Computed values

| formula | symmetry | system | observed | method | remark | work function [eV] |
|---|---|---|---|---|---|---|
| HfSnS3Se | Cm | sheet, 2 layers | - | DFT-LDA | doubtful | 6.4 |
| Nb(110) surface | - | 11.5-Å-thick slab | work function 4.33 eV ((110) face, photoelectric) | optB86b-vdW | - | 4.7 |
| Pd2Co3NiO6(100) surface | C2/m, No. 12 | 7.1-Å-thick slab | - | GGA-PBE | - | 4.9 |
| Hf3WO8(100) surface | Cmmm, No. 65 | 10.2-Å-thick slab | - | DFT-LDA | - | 4.8 |
| Ta2VC3(10-10) surface | P-3m1, No. 164 | 10.8-Å-thick slab | - | GGA-PBE | - | 4.2 |
| WAlN2 | P3m1 | (11-20) surface, 9.0 Å film | - | optB86b-vdW | - | 3.9 |
| fct CoPt(110) surface | - | 5.7-Å-thick slab | - | rVV10 | - | 5.3 |
| CuSnO2 | - | atomically thin sheet | - | optB88-vdW+U | - | 5.6 |